rev-vdW-DF2 predicts that the reaction Ir(MeCp)(cod)* + H* → Ir(cod)* + MeCpH* on Ir(211) (MeCpH: 1-methylcyclopentadiene, cod: 1,5-cyclooctadiene) (remark: this method puts whole depositions too far uphill) has a Δ$_r$E for separately adsorbed species of -1.28 eV.
r2SCAN+rVV10 predicts that the reaction Mo(NMe2)4 → C8H23MoN4* + H* (by C-H scission; Mo(NMe2)4 = tetrakis(dimethylamido)molybdenum) on bare Co(0001) (0.84 nm² cell) (remark: not checked against measurements) has an E(adsorbed products) − E(separated reactants), with the surface annealed of -3.29 eV.